Formula & Symmetry & System & Theory & Nearest-neighbour Re–O distance, charge state -2 [Å] & Displacement of Re from the lattice site in charge state -2 [Å] \\
\hline
YAG (Y3Al5O12) & Ia-3d & Re on Al's site, on the 16a site with 6 O neighbours at a mean 1.92 Å & HSE06 & 2.11 & 0.35 \\